We ran LDA+SOC on a nanosheet of ordered Sn$_{0.375}$Ge$_{0.625}$S$_{0.5}$Se$_{0.5}$ (biaxially strained in plane by +1%) (remark: doubtful) and found that its electron affinity is 4.24 eV.
When a nanosheet of Cl$_2$Pb (biaxially strained in plane by +4.5%) is calculated with HSE, the electron affinity is 3.93 eV.
We ran GGA-PBEsol on a nanosheet of Cl$_6$NbRb and found that its electron affinity is 5.44 eV.
When a sheet of Sn3PbS2Se2 (+4.5% biaxial strain in its plane) is calculated with HSE (remark: doubtful), the electron affinity is 3.03 eV.
When a sheet of HfZrP2I2 is calculated with GGA-PBE (remark: doubtful), the electron affinity is 3.54 eV.
When a nanosheet of S$_2$Zr is calculated with HSE, the electron affinity is 4.98 eV.
We ran AM05 on a nanosheet of InS$_3$Sb (at the lattice parameters of BiSbS$_3$) and found that its electron affinity is 4.53 eV.
We ran GGA-PBEsol on a nanosheet of HfO$_4$Sn and found that its electron affinity is 5.32 eV.
We ran DFT-LDA on a nanosheet of ordered Sn$_{0.5}$Ge$_{0.5}$Bi$_2$Te$_4$ and found that its electron affinity is 4.66 eV.
We ran PBE0@PBE on a sheet of MoS2 and found that its electron affinity is 3.46 eV.
We ran GGA-PBE on a nanosheet of GaTe$_2$Tl (remark: doubtful) and found that its electron affinity is 3.97 eV.
We ran GGA-PBE on a sheet of VReSe2S2 (uniaxial strain ε_yy = -1%, y in-plane and ⊥ shortest lattice vector) (remark: doubtful) and found that its electron affinity is 4.24 eV.
When a nanosheet of MgO is calculated with GGA-PBE, the electron affinity is 1.53 eV.
When a nanosheet of SeTeW (biaxially strained in plane by +2%) is calculated with r2SCAN+D3(BJ) (remark: doubtful), the electron affinity is 4.31 eV.
We ran HSEsol on a nanosheet of ClScTe (uniaxial Δa/a$_0$ = +2%, with a the shortest lattice vector) and found that its electron affinity is 4.66 eV.
When a sheet of MoTe2 (-0.5% biaxial strain in its plane) is calculated with GGA-PBE, the electron affinity is 3.76 eV.